Computed values

crystal; space group; functional; result
thallium tin bromide Tl2SnBr6; #87; r2SCAN+rVV10; "nearest-neighbour Sn–Br distance 2.61 Å; nearest-neighbour Tl–Br distance 3.43 Å"
SrYCu10; Pmmm; DFT-r2SCAN; "shortest Cu–Cu distance 2.45 Å; nearest-neighbour Y–Cu distance 2.88 Å; nearest-neighbour Sr–Cu distance 2.99 Å"
C8H7N3O3S; #2; r2SCAN+rVV10; "nearest-neighbour C–H distance 1.08 Å; nearest-neighbour C–O distance 1.22 Å; nearest-neighbour C–N distance 1.31 Å; shortest C–C distance 1.35 Å; shortest N–N distance 1.36 Å; nearest-neighbour C–S distance 1.72 Å"
SrIrZn2; Cmcm; DFT-r2SCAN; "nearest-neighbour Ir–Zn distance 2.55 Å; nearest-neighbour Sr–Ir distance 3.09 Å"
Sr2YFe2GaO7; #9; r2SCAN+U; "nearest-neighbour Ga–O distance 1.82 Å; nearest-neighbour Fe–O distance 1.94 Å; nearest-neighbour Y–O distance 2.24 Å; nearest-neighbour Sr–O distance 2.43 Å"
KAuTe3; C2/c; r2SCAN+rVV10; "nearest-neighbour Au–Te distance 2.61 Å; shortest Te–Te distance 2.83 Å; nearest-neighbour K–Au distance 3.25 Å"
lithium copper silicide Li7CuSi2; #62; DFT-r2SCAN; "nearest-neighbour Cu–Si distance 2.29 Å; shortest Li–Li distance 2.52 Å; nearest-neighbour Li–Si distance 2.58 Å"
Mg3Au2Al; Immm; DFT-r2SCAN; "nearest-neighbour Au–Al distance 2.63 Å; nearest-neighbour Mg–Au distance 2.72 Å"
RbSO2Br; #59; r2SCAN+rVV10; "nearest-neighbour S–O distance 1.47 Å; nearest-neighbour S–Br distance 2.86 Å; nearest-neighbour Rb–O distance 3.02 Å"
Sc-Rh compound ScRh5; #65; DFT-r2SCAN; "shortest Rh–Rh distance 2.67 Å; nearest-neighbour Sc–Rh distance 2.71 Å"
bismuth indium sulfide BiInS2; #3; r2SCAN+rVV10; "nearest-neighbour In–S distance 2.57 Å; nearest-neighbour Bi–S distance 2.72 Å"
VRhPt; Amm2; DFT-r2SCAN; "nearest-neighbour V–Rh distance 2.42 Å; nearest-neighbour V–Pt distance 2.64 Å"
PdSe2Cl6; #15; r2SCAN+rVV10; "nearest-neighbour Se–Cl distance 2.16 Å; nearest-neighbour Pd–Cl distance 2.32 Å"
BaMg6Si2; P4/mmm; DFT-r2SCAN; "shortest Si–Si distance 2.53 Å; nearest-neighbour Mg–Si distance 2.77 Å; shortest Mg–Mg distance 3.19 Å; nearest-neighbour Ba–Si distance 3.47 Å"
Pd8Pt2Ga; C2/m; DFT-r2SCAN; "nearest-neighbour Pd–Ga distance 2.69 Å; shortest Pd–Pd distance 2.69 Å; shortest Pt–Pt distance 2.75 Å"
rubidium thallium tin chloride RbTlSnCl6; #163; r2SCAN+rVV10; "nearest-neighbour Sn–Cl distance 2.45 Å; nearest-neighbour Tl–Cl distance 3.18 Å; nearest-neighbour Rb–Cl distance 3.29 Å"
potassium copper chloride K2Cu2Cl5; #46; r2SCAN+rVV10; "nearest-neighbour Cu–Cl distance 2.26 Å; nearest-neighbour K–Cl distance 3.00 Å"
La-Y-Pd-Ga compound LaYPd2Ga2; #164; DFT-r2SCAN; "nearest-neighbour Pd–Ga distance 2.60 Å; nearest-neighbour Y–Pd distance 3.05 Å; nearest-neighbour La–Ga distance 3.30 Å"
Co-Pd compound CoPd3; #139; DFT-r2SCAN; "nearest-neighbour Co–Pd distance 2.71 Å; shortest Pd–Pd distance 2.71 Å"
francium manganese fluoride Fr2MnF4; #139; r2SCAN+U; "nearest-neighbour Mn–F distance 2.08 Å; nearest-neighbour Fr–F distance 3.11 Å"
Rh4IrCu; C2/m; DFT-r2SCAN; "nearest-neighbour Rh–Cu distance 2.66 Å; shortest Rh–Rh distance 2.66 Å; nearest-neighbour Ir–Cu distance 2.67 Å"
FeGaCm3S7; #173; DFT-r2SCAN; "nearest-neighbour Ga–S distance 2.25 Å; nearest-neighbour Fe–S distance 2.48 Å; minimum Cm–S interatomic distance 2.81 Å"
ordered Ba1.5Ca0.5LaTe3; #12; r2SCAN+rVV10; "nearest-neighbour Ca–Te distance 3.22 Å; nearest-neighbour La–Te distance 3.26 Å; nearest-neighbour Ba–Te distance 3.44 Å"
SrMn2O4; Pbcm; r2SCAN+U; "nearest-neighbour Mn–O distance 1.90 Å; nearest-neighbour Sr–O distance 2.43 Å"
Ti-V-Mn compound Ti2V2Mn; #139; DFT-r2SCAN; "shortest V–V distance 2.49 Å; nearest-neighbour Ti–Mn distance 2.70 Å"
vanadium boride VB3; #12; DFT-r2SCAN; "shortest B–B distance 1.73 Å; nearest-neighbour V–B distance 2.12 Å"
zirconium boride Zr5B6; #65; DFT-r2SCAN; "shortest B–B distance 1.85 Å; nearest-neighbour Zr–B distance 2.52 Å"
Ti-Nb-Bi compound Ti2NbBi; #123; DFT-r2SCAN; "nearest-neighbour Ti–Bi distance 2.91 Å; nearest-neighbour Ti–Nb distance 2.91 Å"
Ca-Mn-Pb compound Ca5MnPb3; #193; DFT-r2SCAN; "nearest-neighbour Ca–Pb distance 3.12 Å; nearest-neighbour Ca–Mn distance 3.31 Å; shortest Ca–Ca distance 3.46 Å"
Ni-Cu-Au compound NiCu2Au4; #139; DFT-r2SCAN; "nearest-neighbour Cu–Au distance 2.65 Å; nearest-neighbour Ni–Au distance 2.65 Å"
sodium silver iridium fluoride NaAgIrF6; #163; DFT-r2SCAN; "nearest-neighbour Ir–F distance 1.95 Å; nearest-neighbour Na–F distance 2.29 Å; nearest-neighbour Ag–F distance 2.43 Å"
yttrium phosphide Y2P; #166; r2SCAN+rVV10; nearest-neighbour Y–P distance 2.75 Å